DFT results

| crystal | space group | functional | remark | magnetic moment [Bohr magnetons per atom] |
|---|---|---|---|---|
| ScRh₆SiP₃ | P-6 | r²SCAN | - | 0.0 |
| NaTlO | R3m | r2SCAN+rVV10 | - | 0.0 |
| HfCuGe2 | P4/nmm | r²SCAN | - | 0.0 |
| cubic Na₃SbSe₄ | I-43m | r²SCAN | - | 0.0 |
| ZnV₂O₆ | R3 | r2SCAN+rVV10 | - | 0.0 |
| Li₃C | C2/m | r²SCAN | - | 0.0 |
| chalcopyrite AgInSe₂ | I-42d | HSE06+D3 | - | 0.0 |
| YRhB₂ | Pnma | r²SCAN | - | 0.0 |
| Hg₂AlPSe₂ | Cc | HSE06 | - | 0.0 |
| B1 LiCl | - | r²SCAN | - | 0.0 |
| La4Pt3 | I-43d | GGA-PBEsol | - | 0.0 |
| La₅LuIn₂ | I4/mmm | r²SCAN | - | 0.0 |
| SnGeTe₂ | P4/mmm | vdW-DF3-opt2 | - | 0.0 |
| SrZn(CN₂)₂ | Cmc2₁ | r²SCAN | - | 0.0 |
| Hg₃Tl | Pm-3m | GGA-PBEsol | - | 0.0 |
| diopside (CaMgSi₂O₆) | C2/c | r²SCAN | - | 0.0 |
| In2S3 | R-3c | r2SCAN+rVV10 | - | 0.0 |
| Li₂ThP₂ | P-3m1 | r²SCAN | - | 0.0 |
| Ba₂PtIrN₂ | P4₂/mnm | r²SCAN | the magnetic order is undecided | 0.0 |
| LiAg₂GaF₆ | Fm-3m | r²SCAN | - | 0.0 |
| Tl₂PdSe₂ | Pbam | r2SCAN+rVV10 | - | 0.0 |
| BaRh | R-3m | r²SCAN | - | 0.4 |
| PbCl2-type BaCl₂ | - | r2SCAN+rVV10 | - | 0.0 |
| LaBiSb₂O₈ | C2 | r2SCAN+rVV10 | - | 0.0 |
| CaSnP₂Se₆ | R3 | r²SCAN | - | 0.0 |
| Sr₂PtBr₂ | R-3m | rev-vdW-DF2 | - | 0.0 |
| AuCu3-type ScIn₃ | Pm-3m | r2SCAN+rVV10 | - | 0.0 |
| Ba₃Sn₂O₇ | I4/mmm | HSE06 | - | 0.0 |
| KMoO₂N | Pbcm | r2SCAN+rVV10 | - | 0.0 |
| SrLaBr₅ | P2₁/m | r2SCAN+rVV10 | - | 0.0 |
| Li₃As | P6₃/mmc | HSE06 | - | 0.0 |
| TiGeTe₄ | Cmc2₁ | r2SCAN+rVV10 | - | 0.0 |